Simulation summary

Task: estimate the DFT-r2SCAN result for La₃Sb₂Te₄ (P2₁/m, No. 11) (no spin).
Answer: crystal density 6.77 g/cm³, crystal binding energy relative to isolated atoms 4.42 eV per atom and DOS(E_F) 0.177 per eV per atom

Q: What does DFT-r2SCAN give for Cr₃AlB₂ (Pmm2, No. 25)?
A: The crystal density is 5.57 g/cm³, the energy above the lowest-energy combination of other phases is 31 meV atom⁻¹, the crystal binding energy relative to isolated atoms is 4.73 eV per atom and the DOS(E_F) is 0.33 per eV per atom.